DFT results

When Mn2CuAu3 (space group Cmmm) is calculated with PBEsol+DMFT, the largest local d moment surviving at long times in the paramagnet is 3.781 Bohr magnetons and the maximum equal-time d-shell moment is 3.874 Bohr magnetons.